Within r2SCAN, Rh3Li2B2 in Pbam, No. 55 is found to have a resistivity × MFP, worst axis of 27.7 ×10⁻¹⁶ Ω m².

Y2ThSi4 in Immm was studied in r2SCAN, where its resistivity × MFP, worst axis equals 31.8 ×10⁻¹⁶ Ω m².

InCa2N in R-3m, No. 166 was studied in r2SCAN, where its resistivity × MFP, worst axis equals 277 ×10⁻¹⁶ Ω m².

Fe4Ni15As in P4/mmm was studied in r2SCAN, where its resistivity × MFP, worst axis equals 21.1 ×10⁻¹⁶ Ω m² and its transport spin polarization equals 73 %.

Within r2SCAN, Sc5HfIn2 in Pbam is found to have a resistivity × MFP, worst axis of 29.3 ×10⁻¹⁶ Ω m² and a transport spin polarization of -14 %.

Within r2SCAN, GaZr2Si in Amm2, No. 38 is found to have a resistivity × MFP, worst axis of 29.5 ×10⁻¹⁶ Ω m².

Within r2SCAN, AlNiTa2 in P4mm, No. 99 is found to have a resistivity × MFP, worst axis of 17.1 ×10⁻¹⁶ Ω m².

Within r2SCAN, ZnAuSr in Pnma, No. 62 is found to have a resistivity × MFP, worst axis of 23.8 ×10⁻¹⁶ Ω m².

Ca2IrPd3Si4 in P-4m2 was studied in r2SCAN, where its resistivity × MFP, worst axis equals 40.4 ×10⁻¹⁶ Ω m².

BiSnSr in Cm, No. 8 was studied in r²SCAN+rVV10, where its resistivity × MFP, worst axis equals 150 ×10⁻¹⁶ Ω m².

TiGaAl4 in Cmc21 was studied in r2SCAN, where its resistivity × MFP, worst axis equals 19.8 ×10⁻¹⁶ Ω m².

SrAu10Ge2 in Fmmm was studied in r2SCAN, where its resistivity × MFP, worst axis equals 20.9 ×10⁻¹⁶ Ω m².

Within r2SCAN, IrRe in P-6m2, No. 187 is found to have a resistivity × MFP, worst axis of 6.66 ×10⁻¹⁶ Ω m².

TmAgGe in P-62m was studied in r2SCAN, where its resistivity × MFP, worst axis equals 218 ×10⁻¹⁶ Ω m².

Within r2SCAN, ZnScGe2 in I4/mmm, No. 139 is found to have a resistivity × MFP, worst axis of 18.4 ×10⁻¹⁶ Ω m².

Mg6In5 in Cmmm was studied in r2SCAN, where its resistivity × MFP, worst axis equals 15.1 ×10⁻¹⁶ Ω m².

L10 Ni2FeGa in I4/mmm was studied in r2SCAN, where its resistivity × MFP, worst axis equals 8.38 ×10⁻¹⁶ Ω m² and its transport spin polarization equals 87 %.

Ca6AlSb2 in P-62m was studied in r²SCAN+rVV10, where its resistivity × MFP, worst axis equals 123 ×10⁻¹⁶ Ω m² and its transport spin polarization equals 93 %.

Al2Cu3Zr3 in P-62m, No. 189 was studied in r2SCAN, where its resistivity × MFP, worst axis equals 30.3 ×10⁻¹⁶ Ω m².

Within r2SCAN, YPdCu in P-6m2 is found to have a resistivity × MFP, worst axis of 17.2 ×10⁻¹⁶ Ω m².

HfPt6Zn5 in Cmmm was studied in r2SCAN, where its resistivity × MFP, worst axis equals 39.3 ×10⁻¹⁶ Ω m².

Sc3Ir2Sn3 in P-62m was studied in r2SCAN, where its resistivity × MFP, worst axis equals 25.2 ×10⁻¹⁶ Ω m².

Within r2SCAN, ZnAg5Sc6 in Cmmm, No. 65 is found to have a resistivity × MFP, worst axis of 13.6 ×10⁻¹⁶ Ω m².

Within r2SCAN, Mg2RhCu2 in R-3m is found to have a resistivity × MFP, worst axis of 10.9 ×10⁻¹⁶ Ω m².

Within r2SCAN, Ga3ZnZr4 in Pmm2, No. 25 is found to have a resistivity × MFP, worst axis of 28.8 ×10⁻¹⁶ Ω m².

Within r2SCAN, PtIr2 in Immm, No. 71 is found to have a resistivity × MFP, worst axis of 5.13 ×10⁻¹⁶ Ω m².

Within r2SCAN, Cu4Zr2ScSi4 in Immm, No. 71 is found to have a resistivity × MFP, worst axis of 32.9 ×10⁻¹⁶ Ω m².

Within r2SCAN, La2In3Ge3 in Pmmm is found to have a resistivity × MFP, worst axis of 12.6 ×10⁻¹⁶ Ω m².

Within r2SCAN, Ru3W in I4/mmm, No. 139 is found to have a resistivity × MFP, worst axis of 7.55 ×10⁻¹⁶ Ω m².

Within r²SCAN+rVV10, Y4NiTe3 in Cmmm is found to have a resistivity × MFP, worst axis of 56.5 ×10⁻¹⁶ Ω m².

Within r2SCAN, Co3FeP4 in Pm, No. 6 is found to have a resistivity × MFP, worst axis of 33.1 ×10⁻¹⁶ Ω m² and a transport spin polarization of -15 %.

Within r2SCAN, Au4Sn2GeBi in I4/mmm, No. 139 is found to have a resistivity × MFP, worst axis of 9.12 ×10⁻¹⁶ Ω m².